Computed values

crystal; system; theory; remark; ⁷¹Ga quadrupolar coupling constant C_Q [MHz]
amorphous form of InGaZnO4; Ga atom (bonded to 4 O at 1.83 to 1.85 Å), defect-free, melt-quenched sample 2; HSE06 on r²SCAN geometries; "such values missed their lab check; a learned potential made the glass"; -12.1